| crystal | symmetry | case | functional | result |
|---|---|---|---|---|
| orthorhombic CoDySi2 | Cmcm, #63 | - | DFT-r2SCAN | compression modulus 135 GPa |
| orthorhombic AgBaGdTe3 | Cmcm, #63 | - | DFT-r2SCAN | V/N 33.2 Å³ per atom |
| rhombohedral LaNaSe2 | R-3m, #166 | - | derived from HSE06, and from the study of doping limits (r2SCAN, against HSE06's band edges) | energy difference between the n-type and p-type doping limits 2.36 eV |
| defect chalcopyrite mercury gallium telluride | - | - | r2SCAN+rVV10 | compression modulus 34 GPa |
| monoclinic N6Y5Zr | C2/m, #12 | - | DFT-r2SCAN | V/N 14.1 Å³ per atom |
| Fe8Pt | I4/mmm | (310) surface | DFT-r2SCAN | surface energy 2.44 J/m² |
| trigonal Ge15In16RuTe48 | P31m, #157 | - | r2SCAN+rVV10 | theoretical VBM–CBM gap 0.59 eV |
| tetragonal GeP4SiZn2(100) surface | I-4, #82 | - | r2SCAN+rVV10 | surface energy 1.20 J/m² |